Simulation summary

* AlGaSSe, freestanding sheet, 180°-twisted bilayer, Se-on-S stacking: PET-MAD-S 1.6+D3(BJ) (machine-learned potential) interlayer binding energy of the bilayer 0.183 J/m²
* H2S2Sr, freestanding sheet, parallel bilayer, H-on-S stacking: LDA interlayer binding energy of the bilayer 0.232 J/m²